First-principles data

Calculations on Bi2Te3-type In$_2$Te$_3$ with optB88-vdW yield a lowest optical phonon at the zone centre (negative if imaginary) of -29.53 cm⁻¹.
With DFT-HSE06, we obtain for BaIn2Ga2 (I4/mmm) (at 4 GPa) a density of states within about 0.2 eV of the Fermi level of 0.185 states/eV per atom.
Calculations on CrNiSe$_2$ (P-31m) with DFT-PBEsol (remark: not the ground state; without LO-TO splitting) yield a top optical phonon of 234 cm⁻¹.
Calculations on Ag$_2$AuCoO$_4$ (Pm) (at the lattice parameters of Na$_2$AuCoO$_4$) with DFT-PBEsol yield a highest zone-centre vibration of the computed cell of 601.7 cm⁻¹ and a largest spin moment on one atom of 1.408 μB.
With PET-OMAD-S (machine-learned potential), we obtain for NiRhSi4 (P4/mmm) a transverse speed of sound in a polycrystal of 3.157 km/s and an elastic Debye temperature of 439.2 K.
Calculations on In$_3$GaAl$_2$N$_6$ (P3m1) ((0001)-plane biaxial strain: -2.4%) with PET-OMAD-S (machine-learned potential) (remark: without LO-TO splitting) yield a top optical phonon of 786 cm⁻¹.
Calculations on CaLa$_2$Zn (P4/mmm) with DFT-r2SCAN yield a density of states within about 0.4 eV of the Fermi level of 1.149 states/eV per atom.
With DFT-HSE06, we obtain for ScInN2 (R-3m) (+2.4% biaxial strain in the (0001) plane) a calculated smallest direct gap of 3.174 eV.
In experiments on unstrained Te (hexagonal, P3121), the band gap is 0.33 eV. Calculations on Te (P3$_1$21) (shear strain of +1.5% between the [0001] and [1-100] directions) with DFT-HSE06 yield a calculated smallest direct gap of 1.043 eV, an energy relative to the unstrained cell of 0.624 meV/atom and a shear stress of 0.416 GPa.
With rVV10, we obtain for Bi$_2$OS$_2$ (P4/nmm) (+3% biaxial strain parallel to (110), zero out-of-plane strain) an energy relative to the unstrained cell of 18.05 meV/atom and a mean in-plane stress, positive in tension of 3.864 GPa.
Calculations on Sc$_2$TiRh$_3$ (P4/mmm) with r²SCAN+SOC yield a density of states within about 0.2 eV of the Fermi level of 0.675 states/eV per atom.
In the lab, unstrained Ti2S (Pnnm) shows a band gap of 0 eV (metallic, no gap). With optB88-vdW, we obtain for Ti2S (P63/mmc) (on the lattice of Ti2Se) a calculated band gap of 0.00 eV.